Relaxed structures from a DFT study of interstitial F at the coincidence interface of Si-terminated NiSi2(111) with Ta-terminated WC-type TaN(0001)

They can include metastable forms and reference structures, such as a clean host or a free molecule. Learned potentials proposed many of the starting structures, and made any amorphous part.

A slab (FN36Ni35Si70Ta48), relaxed in r2SCAN with the first 45 atoms held:
190
Lattice="9.52 3.2978 0 -7.616 6.5957 0 0 0 37.73" pbc="T T F"
N -1.901 5.497 13.609
N 4.792 1.668 13.718
N -0.963 2.733 13.705
N 0.956 4.913 13.718
N -4.764 6.067 13.705
N 5.685 6.612 13.718
N 0.023 7.691 13.705
N 0.003 0 13.788
N 1.926 2.192 13.76
N 6.664 3.868 13.76
N 3.811 4.398 13.818
N 2.843 7.133 13.76
Ta -2.244 3.912 15.079
Ta -0.357 5.992 15.079
Ta -3.102 6.586 15.079
Ta 6.405 2.235 15.177
Ta 0.641 3.232 15.177
Ta 4.386 7.726 15.177
Ta -1.255 1.158 15.26
Ta 3.573 2.709 15.299
Ta 5.392 5.036 15.299
Ta 2.468 5.448 15.299
Ta -5.982 7.107 15.26
Ta 1.534 8.226 15.26
Si 0.003 0 17.331
Si 5.538 3.339 17.341
Si 2.03 3.431 17.341
Si 3.864 6.423 17.341
Si -1.952 3.1 17.37
Si -3.952 6.74 17.37
Si 0.2 6.652 17.37
Ni -1.901 5.497 17.716
Ni 0.037 2.179 18.001
Ni -5.744 5.477 18.001
Ni 0.003 8.835 18.001
Ni 3.757 2.242 18.319
Ni 5.705 5.429 18.319
Ni 1.97 5.522 18.319
Si -3.797 4.417 18.76
Si -0.018 4.395 18.76
Si -1.888 7.679 18.76
Si 1.878 1.1 18.882
Si 7.633 4.373 18.882
Si 1.921 7.72 18.882
Si 3.811 4.398 19.055
F -1.583 7.146 4.974
Ta 1.606 0.561 6.513
Ta 3.467 2.772 6.526
Ta 0.62 3.308 6.511
Ta -2.226 3.813 6.514
Ta -5.055 4.401 6.511
Ta 8.253 4.376 6.513
Ta 5.389 4.927 6.515
Ta 2.53 5.513 6.515
Ta -0.328 6.062 6.472
Ta -3.153 6.606 6.473
Ta 1.622 8.257 6.524
Ta -1.271 8.776 6.48
N 0.008 0.003 7.988
N 4.758 1.657 7.975
N 1.904 2.203 7.987
N -0.949 2.741 7.981
N 6.664 3.839 7.973
N 3.806 4.401 7.99
N 0.95 4.953 7.968
N -1.902 5.492 7.965
N -4.75 6.051 7.967
N 5.711 6.589 7.982
N 2.863 7.147 7.987
N 0.009 7.7 7.975
Ta 1.59 0.553 9.404
Ta -1.266 1.097 9.404
Ta 6.35 2.202 9.389
Ta 3.493 2.751 9.41
Ta 0.637 3.297 9.398
Ta -2.22 3.845 9.387
Ta -5.075 4.397 9.398
Ta 5.394 4.945 9.408
Ta 2.542 5.498 9.408
Ta -0.313 6.047 9.376
Ta -3.171 6.599 9.376
Ta 1.591 8.246 9.406
N 4.765 1.659 10.842
N -0.948 2.741 10.845
N 0.96 4.943 10.844
N -1.901 5.498 10.816
N -4.761 6.05 10.842
N 5.705 6.592 10.847
N 0.007 7.7 10.84
N 0.004 0.002 10.864
N 1.911 2.198 10.861
N 6.665 3.851 10.858
N 3.81 4.399 10.871
N 2.856 7.143 10.861
Ta 1.588 0.554 12.315
Ta 6.357 2.209 12.294
Ta 3.499 2.755 12.328
Ta 0.643 3.287 12.296
Ta -2.226 3.841 12.257
Ta 8.251 4.394 12.315
Ta 5.39 4.949 12.328
Ta 2.543 5.49 12.328
Ta -0.305 6.044 12.255
Ta -3.173 6.607 12.255
Ta 4.433 7.697 12.296
Ta 1.593 8.245 12.315
Si -1.899 5.497 20.214
Si 0.002 2.197 20.357
Si -5.708 5.499 20.357
Si 0.007 8.795 20.357
Si 3.804 2.221 20.546
Si 1.932 5.493 20.546
Si 5.701 5.478 20.546
Ni -3.796 4.439 21.148
Ni -0.036 4.382 21.149
Ni -1.867 7.668 21.148
Ni 1.875 1.079 21.218
Ni 7.653 4.379 21.218
Ni 1.908 7.733 21.219
Ni 3.812 4.397 21.387
Si -1.916 3.3 21.969
Si 1.874 3.287 21.997
Si 5.742 3.273 21.997
Si -7.613 6.596 22.035
Si -3.794 6.608 21.968
Si 0.009 6.58 21.969
Si 3.821 6.63 21.998
Si 1.896 1.087 23.547
Si -3.797 4.422 23.505
Si -0.019 4.39 23.505
Si 7.639 4.393 23.548
Si -1.88 7.678 23.504
Si 1.904 7.714 23.549
Si 3.813 4.398 23.643
Ni -1.917 3.298 24.311
Ni 1.876 3.288 24.327
Ni 5.741 3.276 24.327
Ni -3.796 6.612 24.31
Ni 0.014 6.581 24.31
Ni 3.819 6.629 24.328
Ni 0.004 0.001 24.372
Si -0.017 2.201 25.124
Si 3.808 2.204 25.103
Si -5.699 5.514 25.124
Si -1.902 5.498 25.099
Si 1.911 5.497 25.103
Si 5.712 5.492 25.103
Si 0.011 8.777 25.124
Si -1.905 3.299 26.648
Si -3.802 6.599 26.648
Si 0.004 6.591 26.648
Si 0.003 0 26.683
Si 1.894 3.295 26.661
Si 5.724 3.288 26.66
Si 3.815 6.608 26.661
Ni 3.808 2.201 27.432
Ni -1.901 5.496 27.43
Ni 1.91 5.497 27.432
Ni 5.714 5.492 27.432
Ni -0.008 2.202 27.453
Ni -5.7 5.504 27.453
Ni 0.006 8.782 27.453
Si 1.904 1.105 28.227
Si -3.802 4.395 28.223
Si 0.002 4.4 28.223
Si 3.81 4.396 28.219
Si 7.615 4.39 28.227
Si -1.905 7.692 28.223
Si 1.914 7.694 28.226
Si 0.002 2.196 29.814
Si 3.813 2.194 29.804
Si -5.702 5.495 29.814
Si -1.898 5.492 29.803
Si 1.911 5.493 29.803
Si 5.719 5.491 29.803
Si 0.007 8.786 29.814
Ni 1.909 1.099 30.511
Ni -3.799 4.391 30.506
Ni 0.006 4.397 30.506
Ni 3.814 4.393 30.503
Ni 7.619 4.39 30.51
Ni -1.901 7.69 30.506
Ni 1.914 7.69 30.51
Si -1.897 3.294 31.222
Si 1.91 3.298 31.218
Si 5.715 3.292 31.217
Si -7.61 6.592 31.223
Si -3.802 6.591 31.223
Si 0.006 6.594 31.222
Si 3.817 6.591 31.216

A slab (FN36Ni35Si70Ta48), relaxed in r2SCAN with the first 45 atoms held:
190
Lattice="9.52 3.2978 0 -7.616 6.5957 0 0 0 37.73" pbc="T T F"
N -1.901 5.497 13.609
N 4.792 1.668 13.718
N -0.963 2.733 13.705
N 0.956 4.913 13.718
N -4.764 6.067 13.705
N 5.685 6.612 13.718
N 0.023 7.691 13.705
N 0.003 0 13.788
N 1.926 2.192 13.76
N 6.664 3.868 13.76
N 3.811 4.398 13.818
N 2.843 7.133 13.76
Ta -2.244 3.912 15.079
Ta -0.357 5.992 15.079
Ta -3.102 6.586 15.079
Ta 6.405 2.235 15.177
Ta 0.641 3.232 15.177
Ta 4.386 7.726 15.177
Ta -1.255 1.158 15.26
Ta 3.573 2.709 15.299
Ta 5.392 5.036 15.299
Ta 2.468 5.448 15.299
Ta -5.982 7.107 15.26
Ta 1.534 8.226 15.26
Si 0.003 0 17.331
Si 5.538 3.339 17.341
Si 2.03 3.431 17.341
Si 3.864 6.423 17.341
Si -1.952 3.1 17.37
Si -3.952 6.74 17.37
Si 0.2 6.652 17.37
Ni -1.901 5.497 17.716
Ni 0.037 2.179 18.001
Ni -5.744 5.477 18.001
Ni 0.003 8.835 18.001
Ni 3.757 2.242 18.319
Ni 5.705 5.429 18.319
Ni 1.97 5.522 18.319
Si -3.797 4.417 18.76
Si -0.018 4.395 18.76
Si -1.888 7.679 18.76
Si 1.878 1.1 18.882
Si 7.633 4.373 18.882
Si 1.921 7.72 18.882
Si 3.811 4.398 19.055
F 0.005 7.701 5.144
Ta 1.581 0.549 6.511
Ta -1.261 1.128 6.513
Ta 6.319 2.227 6.509
Ta 3.498 2.745 6.513
Ta 0.64 3.305 6.509
Ta -2.219 3.854 6.502
Ta 5.402 4.943 6.513
Ta 2.565 5.478 6.515
Ta -0.321 6.008 6.502
Ta -3.2 6.588 6.504
Ta 4.438 7.692 6.509
Ta 1.628 8.259 6.511
N 0.004 7.698 7.946
N 4.761 1.662 7.974
N 1.908 2.199 7.981
N -0.949 2.742 7.978
N 6.658 3.85 7.979
N 3.807 4.401 7.987
N 0.952 4.941 7.973
N -1.898 5.49 7.964
N -4.756 6.049 7.978
N -7.606 6.594 7.979
N 5.712 6.595 7.976
N 2.862 7.152 7.979
Ta 1.591 0.551 9.405
Ta 6.35 2.203 9.394
Ta 3.493 2.753 9.409
Ta 0.638 3.295 9.399
Ta -2.22 3.844 9.386
Ta -5.076 4.399 9.399
Ta 8.252 4.392 9.402
Ta 5.393 4.948 9.409
Ta 2.539 5.499 9.407
Ta -0.312 6.046 9.381
Ta -3.167 6.6 9.384
Ta 1.591 8.246 9.399
N 4.765 1.66 10.844
N -0.948 2.74 10.842
N 0.961 4.942 10.844
N -1.9 5.498 10.818
N -4.762 6.05 10.842
N 5.706 6.593 10.844
N 0.008 7.7 10.838
N 1.912 2.198 10.858
N 6.665 3.852 10.858
N 3.809 4.399 10.868
N -7.613 6.595 10.861
N 2.854 7.144 10.858
Ta 1.588 0.554 12.316
Ta 6.357 2.21 12.295
Ta 3.499 2.755 12.329
Ta 0.643 3.287 12.296
Ta -2.226 3.84 12.257
Ta 8.251 4.394 12.315
Ta 5.39 4.949 12.329
Ta 2.543 5.49 12.328
Ta -0.305 6.044 12.256
Ta -3.173 6.607 12.257
Ta 4.433 7.697 12.296
Ta 1.593 8.245 12.315
Si -1.899 5.497 20.214
Si 0.003 2.197 20.357
Si -5.708 5.499 20.357
Si 0.008 8.794 20.357
Si 3.805 2.221 20.546
Si 1.932 5.493 20.546
Si 5.702 5.478 20.546
Ni -3.795 4.439 21.148
Ni -0.035 4.382 21.149
Ni -1.866 7.667 21.148
Ni 1.876 1.079 21.218
Ni 7.654 4.378 21.218
Ni 1.908 7.733 21.219
Ni 3.812 4.396 21.387
Si -1.915 3.3 21.969
Si 1.875 3.287 21.997
Si 5.742 3.272 21.997
Si -7.612 6.595 22.035
Si -3.793 6.607 21.968
Si 0.01 6.58 21.969
Si 3.821 6.629 21.998
Si 1.897 1.086 23.547
Si -3.796 4.422 23.505
Si -0.017 4.389 23.505
Si 7.641 4.392 23.548
Si -1.879 7.677 23.504
Si 1.906 7.713 23.549
Si 3.814 4.397 23.643
Ni -1.915 3.297 24.311
Ni 1.878 3.287 24.327
Ni 5.743 3.275 24.327
Ni -3.795 6.611 24.31
Ni 0.015 6.581 24.31
Ni 3.821 6.628 24.328
Ni -7.61 6.596 24.372
Si -0.016 2.2 25.124
Si 3.809 2.203 25.103
Si -5.697 5.513 25.124
Si -1.9 5.497 25.099
Si 1.913 5.496 25.103
Si 5.714 5.492 25.103
Si 0.013 8.776 25.124
Si -1.903 3.298 26.648
Si -3.8 6.598 26.648
Si 0.006 6.591 26.648
Si 1.896 3.294 26.661
Si 5.726 3.287 26.66
Si -7.611 6.595 26.683
Si 3.816 6.607 26.661
Ni 3.81 2.2 27.432
Ni -1.899 5.495 27.43
Ni 1.912 5.496 27.432
Ni 5.716 5.491 27.432
Ni -0.006 2.201 27.453
Ni -5.698 5.503 27.453
Ni 0.008 8.781 27.453
Si 1.906 1.103 28.227
Si -3.799 4.394 28.223
Si 0.004 4.399 28.223
Si 3.812 4.395 28.219
Si 7.617 4.389 28.227
Si -1.903 7.691 28.223
Si 1.916 7.692 28.226
Si 0.004 2.195 29.814
Si 3.815 2.193 29.804
Si -5.7 5.494 29.814
Si -1.895 5.491 29.803
Si 1.913 5.492 29.803
Si 5.721 5.49 29.803
Si 0.009 8.785 29.814
Ni 1.911 1.098 30.511
Ni -3.797 4.39 30.506
Ni 0.008 4.396 30.506
Ni 3.816 4.392 30.503
Ni 7.622 4.389 30.511
Ni -1.899 7.689 30.506
Ni 1.916 7.689 30.51
Si -1.894 3.293 31.222
Si 1.912 3.297 31.218
Si 5.718 3.291 31.218
Si -7.608 6.591 31.223
Si -3.8 6.59 31.223
Si 0.008 6.593 31.222
Si 3.82 6.59 31.217

A slab (FN36Ni35Si70Ta48), relaxed in r2SCAN with the first 45 atoms held:
190
Lattice="9.52 3.2978 0 -7.616 6.5957 0 0 0 37.73" pbc="T T F"
N -1.901 5.497 13.609
N 4.792 1.668 13.718
N -0.963 2.733 13.705
N 0.956 4.913 13.718
N -4.764 6.067 13.705
N 5.685 6.612 13.718
N 0.023 7.691 13.705
N 0.003 0 13.788
N 1.926 2.192 13.76
N 6.664 3.868 13.76
N 3.811 4.398 13.818
N 2.843 7.133 13.76
Ta -2.244 3.912 15.079
Ta -0.357 5.992 15.079
Ta -3.102 6.586 15.079
Ta 6.405 2.235 15.177
Ta 0.641 3.232 15.177
Ta 4.386 7.726 15.177
Ta -1.255 1.158 15.26
Ta 3.573 2.709 15.299
Ta 5.392 5.036 15.299
Ta 2.468 5.448 15.299
Ta -5.982 7.107 15.26
Ta 1.534 8.226 15.26
Si 0.003 0 17.331
Si 5.538 3.339 17.341
Si 2.03 3.431 17.341
Si 3.864 6.423 17.341
Si -1.952 3.1 17.37
Si -3.952 6.74 17.37
Si 0.2 6.652 17.37
Ni -1.901 5.497 17.716
Ni 0.037 2.179 18.001
Ni -5.744 5.477 18.001
Ni 0.003 8.835 18.001
Ni 3.757 2.242 18.319
Ni 5.705 5.429 18.319
Ni 1.97 5.522 18.319
Si -3.797 4.417 18.76
Si -0.018 4.395 18.76
Si -1.888 7.679 18.76
Si 1.878 1.1 18.882
Si 7.633 4.373 18.882
Si 1.921 7.72 18.882
Si 3.811 4.398 19.055
Ta 1.588 0.551 6.509
Ta -1.267 1.099 6.509
Ta 6.35 2.201 6.506
Ta 3.493 2.751 6.511
Ta 0.638 3.298 6.506
Ta -2.22 3.847 6.5
Ta -5.076 4.398 6.506
Ta 5.396 4.947 6.511
Ta 2.543 5.497 6.511
Ta -0.313 6.048 6.5
Ta -3.172 6.598 6.5
Ta 1.59 8.246 6.509
N 0.003 0.001 7.983
N 4.762 1.654 7.977
N 1.908 2.199 7.982
N -0.948 2.747 7.976
N 6.666 3.85 7.982
N 3.811 4.398 7.986
N 0.958 4.946 7.977
N -1.901 5.498 7.968
N -4.76 6.048 7.977
N 5.712 6.595 7.977
N 2.858 7.145 7.982
N 0.004 7.698 7.977
Ta 1.588 0.551 9.402
Ta -1.267 1.099 9.402
Ta 6.35 2.202 9.396
Ta 3.494 2.751 9.406
Ta 0.639 3.297 9.396
Ta -2.22 3.846 9.383
Ta -5.077 4.397 9.397
Ta 5.395 4.947 9.406
Ta 2.543 5.496 9.406
Ta -0.312 6.047 9.383
Ta -3.172 6.599 9.383
Ta 1.59 8.246 9.402
N 4.764 1.659 10.845
N -0.948 2.742 10.843
N 0.962 4.942 10.845
N -1.901 5.497 10.819
N -4.764 6.049 10.843
N 5.706 6.593 10.845
N 0.008 7.701 10.843
N 0.003 0.001 10.862
N 1.912 2.198 10.859
N 6.666 3.853 10.858
N 3.811 4.398 10.869
N 2.855 7.143 10.859
Ta 1.588 0.554 12.315
Ta 6.357 2.21 12.296
Ta 3.499 2.755 12.328
Ta 0.643 3.287 12.296
Ta -2.226 3.841 12.256
Ta 8.251 4.394 12.315
Ta 5.39 4.949 12.328
Ta 2.543 5.489 12.328
Ta -0.304 6.044 12.256
Ta -3.173 6.607 12.256
Ta 4.433 7.697 12.296
Ta 1.593 8.245 12.315
Si -1.899 5.498 20.216
Si 0.003 2.197 20.357
Si -5.709 5.499 20.358
Si 0.008 8.795 20.357
Si 3.804 2.221 20.545
Si 1.932 5.493 20.546
Si 5.702 5.478 20.546
Ni -3.796 4.439 21.146
Ni -1.866 7.669 21.148
Ni 1.875 1.08 21.219
Ni -0.035 4.382 21.151
Ni 7.654 4.379 21.219
Ni 1.907 7.733 21.219
Ni 3.812 4.396 21.387
Si -1.915 3.3 21.967
Si 1.875 3.287 21.998
Si 5.742 3.274 21.997
Si -7.612 6.596 22.034
Si -3.793 6.608 21.965
Si 0.009 6.581 21.968
Si 3.821 6.63 21.995
Si 1.896 1.087 23.549
Si -3.797 4.423 23.503
Si -0.017 4.391 23.507
Si 7.641 4.393 23.549
Si -1.88 7.68 23.504
Si 1.904 7.713 23.549
Si 3.814 4.398 23.643
Ni -1.916 3.298 24.306
Ni 1.877 3.289 24.332
Ni 5.742 3.278 24.326
Ni -3.795 6.613 24.305
Ni 0.012 6.582 24.31
Ni 3.819 6.63 24.323
Ni -7.61 6.596 24.371
Si -0.019 2.2 25.12
Si 3.811 2.203 25.099
Si -5.696 5.514 25.121
Si -1.903 5.497 25.096
Si 1.912 5.5 25.099
Si 5.712 5.495 25.1
Si 0.011 8.778 25.123
Si -1.904 3.299 26.646
Si -3.802 6.601 26.645
Si 0.002 6.593 26.649
Si 1.895 3.296 26.667
Si 5.725 3.29 26.663
Si -7.613 6.594 26.685
Si 3.814 6.608 26.658
Ni -0.01 2.2 27.446
Ni 3.811 2.2 27.425
Ni -5.697 5.502 27.444
Ni -1.904 5.496 27.422
Ni 1.91 5.502 27.424
Ni 5.715 5.496 27.424
Ni 0.006 8.783 27.449
Si 1.905 1.106 28.216
Si -3.802 4.395 28.227
Si 0.004 4.4 28.21
Si 3.809 4.397 28.208
Si 7.614 4.391 28.228
Si -1.905 7.692 28.224
Si 1.914 7.695 28.228
Si -0.001 2.195 29.828
Si 3.814 2.194 29.817
Si -5.704 5.49 29.807
Si -1.905 5.496 29.797
Si 1.908 5.495 29.817
Si 5.723 5.494 29.798
Si 0.005 8.786 29.815
Ni 1.908 1.095 30.48
Ni -3.802 4.391 30.514
Ni 0 4.399 30.474
Ni 3.815 4.396 30.472
Ni 7.616 4.389 30.512
Ni -1.9 7.689 30.508
Ni 1.912 7.693 30.511
Si 0.014 0.005 31.224
Si -1.888 3.3 31.225
Si 5.701 3.298 31.22
Si -3.815 6.599 31.225
Si 0.005 6.582 31.225
Si 3.812 6.579 31.218
Si 1.907 3.298 31.276
F 1.904 3.306 32.879
